First-principles data

## intermetallic TiNb₂Ru₃ (No. 123), (110) slab, film thickness 8.6 Å
r2SCAN results
mean distance to the closest neighbouring atom: 2.625 Å
z_max − z_min of the slab's atomic positions: 6.827 Å
smallest interatomic separation: 2.526 Å

## La₄CuO₇ (lanthanum copper oxide) (No. 12), Hf_La center (8-fold site), 1 out of 12
r2SCAN results
density of states within about 0.4 eV of the Fermi energy: 0.095 states/eV per atom